| Crystal | Case | Method | Remark | Total electron-impact ionization cross section at 12 eV [Å²] | Total electron-impact ionization cross section at 15 eV [Å²] | Total electron-impact ionization cross section at 20 eV [Å²] | Total electron-impact ionization cross section at 30 eV [Å²] | Total electron-impact ionization cross section at 50 eV [Å²] | Total electron-impact ionization cross section at 70 eV [Å²] |
|---|---|---|---|---|---|---|---|---|---|
| gaseous LiF | name: lithium fluoride | binary-encounter-Bethe (BEB) theory on Hartree-Fock orbitals with an ωB97M-V threshold | not checked against measurements | 0.0466 | 0.422 | 1.07 | 1.91 | 2.66 | 2.92 |
| gaseous MnCl2 | name: manganese dichloride | binary-encounter-Bethe (BEB) theory on Hartree-Fock orbitals with an ωB97M-V threshold | not checked against measurements; its ionization threshold is unsure; Hartree-Fock's electronic state may differ from DFT's | 0.0950 | 1.39 | 3.73 | 6.67 | 8.98 | 9.40 |
| gaseous LaCl3 | name: lanthanum trichloride | binary-encounter-Bethe (BEB) theory on Hartree-Fock orbitals with an ωB97M-V threshold | not checked against measurements; Hartree-Fock's electronic state may differ from DFT's | 0.159 | 2.35 | 6.06 | 10.3 | 13.8 | 14.4 |
| gaseous SiF3(SMe) | name: trifluoro(methanethiolato)silane | binary-encounter-Bethe (BEB) theory on Hartree-Fock orbitals with an ωB97M-V threshold | not checked against measurements | 0.280 | 0.933 | 2.49 | 5.88 | 9.20 | 10.3 |
| gaseous HfO(OH)2 | name: dihydroxooxohafnium | binary-encounter-Bethe (BEB) theory on Hartree-Fock orbitals with an ωB97M-V threshold | not checked against measurements; Hartree-Fock's electronic state may differ from DFT's | 0.346 | 1.27 | 3.17 | 5.91 | 8.39 | 9.24 |
| gaseous NCO | name: the neutral radical of the isocyanato ligand | binary-encounter-Bethe (BEB) theory on Hartree-Fock orbitals with an ωB97M-V threshold | not checked against measurements | 0.000211 | 0.138 | 0.674 | 1.94 | 3.25 | 3.75 |
| gaseous BCl3(NCMe) | name: (acetonitrile)trichloroboron | binary-encounter-Bethe (BEB) theory on Hartree-Fock orbitals with an ωB97M-V threshold | not checked against measurements | 0.432 | 2.46 | 6.20 | 11.6 | 16.2 | 17.1 |
| gaseous WO2Cl2 | name: dichlorodioxotungsten | binary-encounter-Bethe (BEB) theory on Hartree-Fock orbitals with an ωB97M-V threshold | not checked against measurements; Hartree-Fock's electronic state may differ from DFT's | 0.0355 | 0.724 | 3.14 | 6.99 | 10.5 | 11.5 |
| gaseous hfac | name: the neutral radical of the hexafluoroacetylacetonato ligand | binary-encounter-Bethe (BEB) theory on Hartree-Fock orbitals with an ωB97M-V threshold | not checked against measurements | 0.0513 | 0.334 | 1.42 | 5.57 | 10.9 | 13.3 |